{"compound": "HZO (HfZrO4)", "space_group": "Pc, no. 7", "system": "complex formed by scandium on the hafnium site and carbon on the oxygen site (Sc_Hf–C_O), polar orthorhombic phase, Hf and Zr in alternate (001) planes, charge 0, spin 1/2, on the O site with 2 Hf and 1 Zr at a mean 2.11 Å, about C1 symmetry, nucleus: Zr with 6 O at 2.04 to 2.34 Å and 1 C at 2.36 Å, 2.36 Å from the atom with the most spin", "method": "HSE06", "remark": "this charge is never the stable one; the isotropic part is numerically unsure by about 3 MHz; the isotropic part lacks core polarization", "⁹¹Zr isotropic hyperfine coupling constant [MHz]": -80.8}
{"compound": "Si0.5Ge0.5(100)-(2×1):H surface with one H bonded to each dimer atom", "system": "recoil ejection of H from the surface, kick along the outward normal to the H atom, which has 1 H-Si bond to the surface and lies 0.08 Å below the highest atom, 1.22 nm² cell at 0 K, one trajectory after a recoil of 3.707 eV", "method": "r2SCAN molecular dynamics", "force on hydrogen directed back towards the surface at 2.13 fs [eV/Å]": 2.88, "force on hydrogen directed back towards the surface at 4.91 fs [eV/Å]": 2.34, "force on hydrogen directed back towards the surface at 9.06 fs [eV/Å]": 0.81, "force on hydrogen directed back towards the surface at 14.97 fs [eV/Å]": 0.34}
{"compound": "amorphous indium zinc oxide with an atomic In:Zn ratio of 1:1", "system": "O atom (neighbours In at 2.05 Å (which has 5 O), Zn at 2.16 Å (5 O), In at 2.18 Å (6 O), In at 2.22 Å (6 O)), defect-free, quenched sample 6, 1 eV broadening, energy scale calibrated to ZnO's measured peak", "method": "r2SCAN with half a core hole", "remark": "not checked against measurements; a learned potential made the glass", "σ_peak (O K-edge absorption, 1st of 4 peaks) [Mb]": 1.04, "peak absorption cross section at the oxygen K edge (2nd peak out of 4) [Mb]": 0.97, "O K-edge NEXAFS cross section at the 3rd of 4 maxima [Mb]": 0.73, "σ_abs at the 4th of 4 O K-edge maxima [Mb]": 0.45}
{"compound": "(Al_Zr, V_O) defect pair at the 180° domain wall parallel to (010) in the polar orthorhombic Pca2₁ phase of ZrO2", "system": "with the tetragonal pattern kept and the polar layers in register, charge +1, defect at (0, 0, 0) and (0.25, -0.25, -0.25) of the non-polar parent's cell, 3-fold O site, one defect per 54 Å² of wall", "method": "r2SCAN+rVV10", "remark": "not checked against measurements; the wall slides freely from some places; uncorrected for its images' field, which can attract the wall", "trapping energy of the defect at the domain wall, positive if attractive [eV]": 0.250}